{"formula": "Ag1 Au1 K4 P2", "sg": "C2/m", "case": "neutral antisite P on the Ag sublattice, 32-atom supercell, referenced to the pure elements", "xc": "r2SCAN", "formation energy [eV]": 0.80}
{"formula": "Pb6S2Se3Te", "sg": "P-3m1", "case": "neutral S vacancy, 36-atom cell, from the pure elements", "xc": "rev-vdW-DF2", "remark": "doubtful: it includes the strain energy of another functional's geometry", "formation energy [eV]": 2.33}
{"formula": "Cr1 Mg2 S8 Y3", "sg": "R-3m", "case": "neutral H interstitial, 28-atom supercell, referenced to the pure elements", "xc": "r²SCAN+rVV10", "formation energy [eV]": 1.00}
{"formula": "Ca1 Zn1", "sg": "Cmcm", "case": "neutral H interstitial, 24-site supercell, μ_Ca at the Ca-rich limit", "xc": "r2SCAN", "formation energy [eV]": -0.40}
{"formula": "Mg2 Sb3 Sr2", "sg": "P-1", "case": "neutral Mg vacancy (site 2 of 2), 28-atom supercell, referenced to the pure elements", "xc": "HSE06", "remark": "doubtful: it includes the strain energy of another functional's geometry", "formation energy [eV]": 2.70}
{"formula": "filled skutterudite ThFe4P12", "case": "neutral Li interstitial, 34-atom supercell, referenced to the pure elements", "xc": "r2SCAN", "formation energy [eV]": 1.77}
{"formula": "LiBa3Ta2O9", "sg": "P-3m1", "case": "neutral Ba vacancy (site 1 of 2), 30-atom cell, from the pure elements", "xc": "PBEsol", "formation energy [eV]": 9.63}
{"formula": "Al6 Ca1 Pt4", "sg": "P-6m2", "case": "neutral antisite Al on the Pt sublattice (10-fold site), 66-atom supercell, referenced to the pure elements", "xc": "r2SCAN", "formation energy [eV]": 1.89}